Calculations on MoTiCSi (#160) with BLYP yield an electronic density of states near the Fermi level (within about 0.2 eV) of 0.789 states/eV per atom and a ⟨vF⟩ of 3.289 10⁵ m/s.
Calculations on Mg4Pt2PdZn (R-3m) with HSE06 yield an electronic density of states near the Fermi level (within about 0.2 eV) of 0.275 states/eV per atom.